Calculated properties

rhombohedral NaNbN₂ in R3̄m, rhombohedral; Meep, on r2SCAN with the gap of HSE06; efficiency η of a metalens zone (λ = 532 nm): 9.9 %
PuVSi3 in P63/mmc; r²SCAN; bulk modulus: 121 GPa
Zr5Sn2C3 in R-3m; r²SCAN; density ρ: 7.09 g/cm^3; decomposition energy ΔEd (compound minus competing phases): -2 meV per atom; cohesive energy (E_coh): 6.71 eV/atom; DOS at EF: 0.27 per eV per atom
tetragonal CuCrSbO₆ in P4₂nm, tetragonal; r2SCANh; highest magnetic moment on any atom: 1.68 μ_B; volume magnetization μ0M: 0.00 T; ferromagnetic stabilization energy relative to the lowest competing magnetic order: -76 meV per magnetic atom
orthorhombic CaMgSb₂ in Pnma, orthorhombic; r²SCAN; ΔHf: -0.8 eV/atom
InGaS3 in P61; r2SCANh; clamped-ion dielectric permittivity ε(∞): 5.20; lowest optical phonon frequency at Γ: 40 cm-1; ω_max(Γ) with LO–TO splitting: 399 cm-1
cubic MoSi in P2₁3, cubic; r²SCAN; ρ(300 K) for 8 nm × 8 nm wire from r2SCAN: 95.0 μΩ·cm
tetragonal Li₂MgGeTe₄(112) in I4̄, tetragonal; r2SCAN+rVV10; γ_surf: 0.5 J/m^2
rhombohedral Zr₃TaC₂N₂ in R3̄m, rhombohedral; phonons alone in r2SCAN, at 300 K; mean free path of conduction electrons at room temperature with the r2SCAN meta-GGA: 5.2 nm
monoclinic ordered Sr₀.₂₅Ca₀.₇₅SnO₃ in Pm, monoclinic; r²SCAN; elastic shear modulus: 88 GPa; Young's modulus E: 223 GPa
alpha-MnMoO4 in C2/m, temperature: 300; Boltzmann equation in PET-OMat, on a structure that the potential relaxed and DFT didn't; MLIP-predicted mean relative line width of the phonon modes at room temperature from the Peierls-Boltzmann equation: 8.05 %
rhombohedral Ta₆C₃N(112̄3) in R3, rhombohedral; r2SCAN+rVV10; γ_surf: 3.0 J/m^2
PdAsTe in P213; the Boltzmann equation for a metal (r2SCAN, scaled by Ziman's formula, with PBEsol's spin-orbit correction); phonon-limited resistivity at 77 K from the Ziman formula (r2SCAN, including any spin-orbit correction): 5.42 μΩ·cm
monoclinic SrZrGeO₅ in C2/c, monoclinic, window: 50 90; HSE; strongest IR peak position (50–90 cm⁻¹, HSE06): 57 cm-1; HSE06 band strength of the strongest infrared absorption between 50 and 90 cm⁻¹: 72 km/mol per formula unit; HSE06 summed intensity of all IR-active modes within 50–90 cm⁻¹ per unit volume: 0.64 km/mol per Å³; intensity of the strongest IR band between 50 and 90 cm⁻¹ relative to the total intensity of the whole IR spectrum (HSE06): 1 %; highest Γ-point phonon frequency without LO–TO splitting (HSE06): 865 cm-1
chalcopyrite ZnSnP2 in I-42d; r²SCAN; density ρ: 4.52 g/cm^3; decomposition energy ΔEd (compound minus competing phases): -26 meV per atom; cohesive energy (E_coh): 3.15 eV/atom [experiment: density 4.53 g/cm³ (chalcopyrite, from lattice constants)]
cubic Nb₃Ir(210) in Pm3̄n, cubic; r²SCAN; γ_surf: 2.8 J/m^2
orthorhombic Sc₄AsSe₂ in Cmcm, orthorhombic; r²SCAN; magnetic moment per atom: 0.0 μ_B/atom
hexagonal K₃Bi in P6₃/mmc, hexagonal; r2SCAN+rVV10, quasi-harmonic to first order; αV BT (300 K, r²SCAN): 0.97 MPa/K; thermodynamic Gruneisen parameter γth at room temperature from the r2SCAN meta-GGA: 1.05; αV/3 at room temperature (r2SCAN): 26.4 ppm/°C
orthorhombic KNb₂S₄ in Imm2, orthorhombic; r²SCAN; elastic shear modulus: 30 GPa; Young's modulus E: 75 GPa
orthorhombic NbTe₅(021) in Cmcm, orthorhombic; r2SCAN+rVV10; γ_surf: 0.3 J/m^2
rhombohedral CdInSbTe in R3m, rhombohedral; r2SCAN+rVV10; bulk modulus: 44 GPa
trigonal Ti₂VC₃ in P3̄m1, trigonal, spin-orbit: if heavy; isotropic Eliashberg theory in r2SCAN; isotropic Eliashberg Tc (r2SCAN, SOC-corrected where applicable): 3.2 K
pyrite-type PdAs₂; GGA-PBEsol; logarithmic average phonon frequency ω_log: 16.7 meV; product λ⟨ω²⟩ of EPC constant and mean square phonon frequency: 50 meV²
α-ZnP₂O₆; r2SCANh; theoretical energy band gap: 6.8 eV